Calculated properties

PtPdTa10 [C2/m, #12] was studied in OFR2 (remark: doubtful: it includes the strain energy of another functional's geometry), where its ΔH_mix relative to Ta5Pd (Cmmm) and Ta5Pt (Cmmm) equals -1.537 meV per atom.